Within r²SCAN+rVV10, the band of the O-H stretch of weakly hydrogen-bonded OH bonded to Si (3 modes per cell) at the reacting site after the step O-SiMe3* + Si2Cl6 → O-Si(SiCl3)Cl2* + SiMe3Cl (earlier: SiMe3(NMe2) binds at O-H and loses NMe2 as HNMe2; SiCl3 = trichlorosilyl) on α-cristobalite SiO2(101) with 4.9 single silanols per nm² (1.6 nm² cell) (remark: not checked against measurements; the product may have lower forms) is found to have an infrared intensity per cell for polarization perpendicular to the surface of 100 km/mol.